Computed values

VGe2W3 (P4/mmm) by DFT (PBEsol) -> calculated band gap 0.00 eV
Ca3SeC3 (Cmmm), +1.5% uniaxial strain along [010] by PET-MAD-S 1.6+D3(BJ) (machine-learned potential) -> strain energy 2.518 meV/atom, stress along the uniaxial loading direction (positive for tension) 2.562 GPa
CsKH2I4 (I422) by M11-L (remark: doubtful) -> hole effective mass mh* harmonically averaged over directions 1.188 m_0
Ca2Ag8ZnHg (P-6m2) by r2SCAN meta-GGA (remark: without LO-TO splitting) -> highest Γ-point phonon frequency 223 cm-1
AuCu7 (Fm-3m) by r2SCAN meta-GGA -> formation enthalpy 0.00 eV/atom
TaVPd2Al2 (P-4m2) by DFT-LDA -> elastic stiffness coefficient c44 72.58 GPa, Poisson's ratio νH in the Hill approximation 0.332, vL (polycrystal) 5.477 km/s, shear sound speed (polycrystalline) 2.749 km/s, elastic Debye temperature θD 358.9 K
Ba4CaSe5 (R-3m), on the lattice of Ba4CaTe5 by HSE06 hybrid DFT -> calculated minimum direct band gap 3.062 eV
Al3BN2As2 (P3m1) by optB86b-vdW -> formation enthalpy -0.58 eV/atom
Ga4Se5S (Cm) by r²SCAN+D3(BJ) -> formation enthalpy -0.65 eV/atom
TaPtCuZn (F-43m) by GAM -> density of states within about 0.2 eV of the Fermi energy 0.321 states/eV per atom, Fermi velocity averaged over the Fermi surface 2.701 10⁵ m/s
LaFeGe3 (I4mm), -1.5% biaxial strain in the (001) plane by DFT (PBEsol) (remark: without LO-TO splitting) -> highest Γ-point phonon frequency 318 cm-1
BeAlB (F-43m) by AM05 -> formation enthalpy -0.02 eV/atom
LiSb3O4Br2 (Amm2) by SevenNet-l3i5+D3(BJ) (machine-learned potential) -> volume 17.2 A^3/atom
Cd2MgSeTe2 (Imm2) by r²SCAN-L -> hole effective mass mh* harmonically averaged over directions 0.321 m_0
Sr2HfAlO6 (Fm-3m) by DFT-LDA -> density of states within about 0.2 eV of the Fermi energy 0.451 states/eV per atom
KLiTe (P4/nmm) by PBEsol+D3(BJ) -> formation enthalpy -1.16 eV/atom